{"formula": "(10-10)-oriented ZrTaC2 surface", "sg": "R-3m, #166", "case": "5.6 Å slab", "xc": "PBE", "remark": "doubtful: it includes the strain energy of another functional's geometry", "surface energy γ [J/m²]": 3.6}
{"formula": "(001)-oriented RhNi2Al3 surface", "sg": "C2/m, #12", "case": "12.4 Å slab", "xc": "PBEsol", "surface energy γ [J/m²]": 1.8}
{"formula": "Sc3InN4", "sg": "R-3m", "case": "(11-20) surface, 8.1 Å film", "xc": "PBE", "surface energy γ [J/m²]": 2.3}
{"formula": "(0001)-oriented WSn2 surface", "sg": "P6222, #180", "case": "7.5 Å slab", "xc": "PBEsol", "remark": "doubtful: it includes the strain energy of another functional's geometry", "surface energy γ [J/m²]": 1.2}
{"formula": "(001)-oriented eta-AuSn4 surface", "sg": "Ccce, #68", "case": "6.6 Å slab", "xc": "PW91", "remark": "doubtful: it includes the strain energy of another functional's geometry", "surface energy γ [J/m²]": 0.5}
{"formula": "(110)-oriented InTe surface", "sg": "C2/m, #12", "case": "8.3 Å slab", "xc": "PBE", "remark": "doubtful: it includes the strain energy of another functional's geometry", "surface energy γ [J/m²]": 0.1}
{"formula": "(010)-oriented NbW surface", "sg": "Cmmm, #65", "case": "11.2 Å slab", "xc": "WC", "remark": "doubtful: it includes the strain energy of another functional's geometry", "surface energy γ [J/m²]": 2.9}
{"formula": "(11-20)-oriented CoPtSi4 surface", "sg": "R-3m, #166", "case": "5.8 Å slab", "xc": "PBEsol", "surface energy γ [J/m²]": 1.6}
{"formula": "Ag2CO3", "sg": "P21/m", "case": "(001) surface, 5.0 Å film", "xc": "r2SCAN", "remark": "doubtful: it includes the strain energy of another functional's geometry", "surface energy γ [J/m²]": 0.5}
{"formula": "WMoGeSi3", "sg": "Amm2", "case": "(010) surface, 9.1 Å film", "xc": "PBEsol", "surface energy γ [J/m²]": 2.3}
{"formula": "(010)-oriented monoclinic ZrO2 surface", "sg": "P21/c, #14", "case": "10.5 Å slab", "xc": "PET-MAD-S 1.6 (machine-learned potential)", "surface energy γ [J/m²]": 2.6, "experiment": "ZrO2 (monoclinic, P21/c): mean surface energy 1.9 J/m² (surface enthalpy, derived from experimental data)"}
{"formula": "(001)-oriented anosovite-type Ta3N5 surface", "case": "10.2 Å slab", "xc": "PET-OMAD-S+D3(BJ) (machine-learned potential)", "surface energy γ [J/m²]": 2.4}
{"formula": "(110)-oriented rocksalt BaSe surface", "case": "6.9 Å slab", "xc": "PBE", "remark": "doubtful: it includes the strain energy of another functional's geometry", "surface energy γ [J/m²]": 0.6}
{"formula": "(110)-oriented chalcopyrite CuInSe2 surface", "case": "6.2 Å slab", "xc": "PBE", "surface energy γ [J/m²]": 0.3}
{"formula": "VNiF", "sg": "R3m", "case": "(11-20) surface, 5.2 Å film", "xc": "PBE", "surface energy γ [J/m²]": 1.2}
{"formula": "NbAs2", "sg": "C2/m", "case": "(100) surface, 8.1 Å film", "xc": "MS2", "remark": "doubtful: it includes the strain energy of another functional's geometry", "surface energy γ [J/m²]": 1.7}